Crystal & Symmetry & Case & Functional & Remark & Electron affinity [eV] \\
\hline
Sn$_3$CdSe$_4$ & R$\bar{3}$m, #166 & (10$\bar{1}$0) face, 4.8 Å thick film & WC & doubtful: the cells may differ in a second way, such as a distortion that only some of them made, so their differences needn't come from the stated change & 4.07 \\